Calculated properties

Cs$_{2}$MnAt$_{4}$ (#121) was studied in r2SCAN+rVV10, where its calculated band gap equals 2.84 eV.

CsPbBr$_{3}$ (#127) was studied in HSEsol, where its calculated band gap equals 2.26 eV.